[r2SCAN on HSE06 geometries] wurtzite zinc oxide, Ag–vacancy complex (Ag_Zn–V_O), charge +2, spin 1/2, about Cs symmetry, nucleus: O with 3 Zn at 1.94 to 2.00 Å and 1 Ag at 2.04 Å, 2.04 Å from the atom with the most spin, mean of 2 alike (remark: in a test radical the isotropic part was over 25% off the all-electron value): ¹⁷O hyperfine coupling (Axx + Ayy + Azz)/3 = -21.8 MHz, electron–nuclear dipolar coupling constant T for ¹⁷O (A∥ = A_iso + 2T) = -21.7 MHz
[DD-PBE0 on HSE06 geometries] corundum (alumina), C–Zn complex (C_Al–Zn_Al), charge +1, spin 1/2, about C1 symmetry, nucleus: O with 2 Al at 1.83 to 1.91 Å and 1 Zn at 1.94 Å, with the most spin: ¹⁷O hyperfine coupling (Axx + Ayy + Azz)/3 = -58.1 MHz, electron–nuclear dipolar coupling constant T for ¹⁷O (A∥ = A_iso + 2T) = -128 MHz, ¹⁷O nuclear quadrupole coupling e²Qq/h = -14.2 MHz, spin-up minus spin-down electron count in the atom's Voronoi cell = 0.836 electrons
[hybrid DFT (HSE06)] beta-Ga2O3 (C2/m), Nb on Ga's site, charge +1, spin 1/2, on the Ga site with 6 O at a mean 2.00 Å, about Cs symmetry, nucleus: O with 3 Ga at 1.88 to 2.08 Å and 1 Nb at 2.14 Å, 2.14 Å from the atom with the most spin, mean of 2 alike: ¹⁷O hyperfine coupling (Axx + Ayy + Azz)/3 = 0.23 MHz, electron–nuclear dipolar coupling constant T for ¹⁷O (A∥ = A_iso + 2T) = -2.50 MHz, ¹⁷O nuclear quadrupole coupling e²Qq/h = -2.53 MHz, asymmetry parameter η = 0.61, spin-up minus spin-down electron count in the atom's Voronoi cell = 0.033 electrons, Np↑ − Np↓ in the atom's PAW sphere = 0.003 electrons
[hybrid DFT (HSE06)] ordered Hf0.5Zr0.5O2 (Pc, monoclinic), W–H complex (W_Hf–H_i), polar orthorhombic phase, Hf and Zr in alternate (001) planes, charge 0, spin 1/2, about C1 symmetry, nucleus: O with 1 W at 2.05 Å, 1 H at 2.06 Å, 1 Hf at 2.09 Å and 1 Zr at 2.21 Å, 2.05 Å from the atom with the most spin: ¹⁷O hyperfine coupling (Axx + Ayy + Azz)/3 = 3.08 MHz, electron–nuclear dipolar coupling constant T for ¹⁷O (A∥ = A_iso + 2T) = -6.38 MHz, ¹⁷O nuclear quadrupole coupling e²Qq/h = -3.37 MHz, asymmetry parameter η = 0.74, spin-up minus spin-down electron count in the atom's Voronoi cell = 0.043 electrons, Np↑ − Np↓ in the atom's PAW sphere = 0.014 electrons
[hybrid DFT (HSE06)] rocksalt magnesium oxide, B–F complex (B_Mg–F_O), charge +1, spin 1/2, about Cs symmetry, nucleus: O with 1 B at 1.53 Å and 5 Mg at 2.09 to 2.40 Å, 1.53 Å from the atom with the most spin, mean of 2 alike: ¹⁷O hyperfine coupling (Axx + Ayy + Azz)/3 = -70.1 MHz, electron–nuclear dipolar coupling constant T for ¹⁷O (A∥ = A_iso + 2T) = -7.34 MHz, ¹⁷O nuclear quadrupole coupling e²Qq/h = -4.25 MHz, asymmetry parameter η = 0.10, spin-up minus spin-down electron count in the atom's Voronoi cell = 0.052 electrons, s-projected spin magnetization within the atom's PAW sphere = 0.007 electrons
[PBEsol on HSE06 geometries] cubic indium oxide, Zr–vacancy complex (Zr_In–V_In), charge -1, spin 1/2, on the In site with 6 O at a mean 2.18 Å and the In site with 6 O at a mean 2.19 Å, about C1 symmetry, nucleus: O with 4 In at 2.16 to 2.22 Å, 2.66 Å from the atom with the most spin (remark: this charge is never the stable one): ¹⁷O hyperfine coupling (Axx + Ayy + Azz)/3 = -1.59 MHz, electron–nuclear dipolar coupling constant T for ¹⁷O (A∥ = A_iso + 2T) = -14.2 MHz, spin-up minus spin-down electron count in the atom's Voronoi cell = 0.088 electrons
[hybrid DFT (HSE06)] rutile TiO2 (P42/mnm), Fe on Ti's site, charge -1, spin 5/2, about D2h symmetry, nucleus: O with 3 Ti at 1.95 to 1.98 Å, 4.52 Å from the atom with the most spin, mean of 2 alike: ¹⁷O hyperfine coupling (Axx + Ayy + Azz)/3 = -0.23 MHz, electron–nuclear dipolar coupling constant T for ¹⁷O (A∥ = A_iso + 2T) = -0.17 MHz, ¹⁷O nuclear quadrupole coupling e²Qq/h = 1.65 MHz, asymmetry parameter η = 0.77, spin-up minus spin-down electron count in the atom's Voronoi cell = 0.003 electrons, Np↑ − Np↓ in the atom's PAW sphere = 0.001 electrons
[hybrid DFT (HSE06)] ferroelectric orthorhombic hafnium oxide, F–Ti complex (F_O–Ti_Hf), charge +2, spin 1/2, on the O site with 3 Hf at a mean 2.10 Å, about C1 symmetry, nucleus: O with 3 Hf at 2.01 to 2.20 Å, 4.98 Å from the atom with the most spin (remark: the electron may be partly the host's own): ¹⁷O hyperfine coupling (Axx + Ayy + Azz)/3 = -2.88 MHz, electron–nuclear dipolar coupling constant T for ¹⁷O (A∥ = A_iso + 2T) = -2.74 MHz, ¹⁷O nuclear quadrupole coupling e²Qq/h = 1.79 MHz, asymmetry parameter η = 0.39, spin-up minus spin-down electron count in the atom's Voronoi cell = 0.015 electrons, Np↑ − Np↓ in the atom's PAW sphere = 0.013 electrons
[PBEsol on HSE06 geometries] monoclinic zirconia, Ca–Ta complex (Ca_Zr–Ta_Zr), charge -2, spin 1/2, about C1 symmetry, nucleus: O with 1 Zr at 1.98 Å, 1 Ta at 2.00 Å and 1 Ca at 2.35 Å, 2.0 Å from the atom with the most spin: ¹⁷O hyperfine coupling (Axx + Ayy + Azz)/3 = 4.97 MHz, electron–nuclear dipolar coupling constant T for ¹⁷O (A∥ = A_iso + 2T) = -1.49 MHz, spin-up minus spin-down electron count in the atom's Voronoi cell = 0.030 electrons
[r2SCAN on HSE06 geometries] A-type lanthanum oxide, F–vacancy complex (F_O–V_O), charge -3, spin 1, on the O site with 6 La at a mean 2.73 Å and the O site with 4 La at a mean 2.39 Å, about C1 symmetry, nucleus: O with 4 La at 2.30 to 2.46 Å, 2.43 Å from the atom with the most spin (remark: the ground state is unsure; in a test radical the isotropic part was over 25% off the all-electron value): ¹⁷O hyperfine coupling (Axx + Ayy + Azz)/3 = -3.30 MHz, electron–nuclear dipolar coupling constant T for ¹⁷O (A∥ = A_iso + 2T) = 1.46 MHz
[hybrid DFT (HSE06)] rutile germanium dioxide, substitutional Fe impurity at the Ge site (Fe_Ge), charge 0, spin 1, about D2h symmetry, nucleus: O with 3 Ge at 1.87 to 1.91 Å, 3.45 Å from the atom with the most spin, mean of 4 alike: ¹⁷O hyperfine coupling (Axx + Ayy + Azz)/3 = -1.01 MHz, electron–nuclear dipolar coupling constant T for ¹⁷O (A∥ = A_iso + 2T) = -0.38 MHz, ¹⁷O nuclear quadrupole coupling e²Qq/h = 7.96 MHz, asymmetry parameter η = 0.05, spin-up minus spin-down electron count in the atom's Voronoi cell = 0.001 electrons, Np↑ − Np↓ in the atom's PAW sphere = 0.001 electrons
[DD-PBE0 on HSE06 geometries] tetragonal strontium titanate, substitutional Ni impurity at the Ti site (Ni_Ti), charge -1, spin 1/2, about C1 symmetry, nucleus: O with 1 Ni at 1.91 Å, 1 Ti at 1.99 Å and 4 Sr at 2.62 to 2.80 Å, 1.91 Å from the atom with the most spin (remark: some of the distortion may be the host's own): ¹⁷O hyperfine coupling (Axx + Ayy + Azz)/3 = -12.2 MHz, electron–nuclear dipolar coupling constant T for ¹⁷O (A∥ = A_iso + 2T) = 1.94 MHz, ¹⁷O nuclear quadrupole coupling e²Qq/h = -6.29 MHz, spin-up minus spin-down electron count in the atom's Voronoi cell = -0.020 electrons
[r2SCAN on HSE06 geometries] cubic yttrium oxide, substitutional Al impurity at the Y site (Al_Y), charge +2, spin 1, on the Y site with 6 O at a mean 2.28 Å, about C2 symmetry, nucleus: O with 3 Y at 2.24 to 2.34 Å, with the most spin, mean of 2 alike (remark: in a test radical the isotropic part was over 25% off the all-electron value): ¹⁷O hyperfine coupling (Axx + Ayy + Azz)/3 = -41.4 MHz, electron–nuclear dipolar coupling constant T for ¹⁷O (A∥ = A_iso + 2T) = -53.8 MHz
[r2SCAN on HSE06 geometries] low quartz (silica), B–S complex (B_Si–S_O), charge +2, spin 1/2, about C1 symmetry, nucleus: O with 1 S at 1.58 Å and 1 Si at 1.74 Å, 1.58 Å from the atom with the most spin (remark: in a test radical the isotropic part was over 25% off the all-electron value): ¹⁷O hyperfine coupling (Axx + Ayy + Azz)/3 = -32.8 MHz, electron–nuclear dipolar coupling constant T for ¹⁷O (A∥ = A_iso + 2T) = -32.9 MHz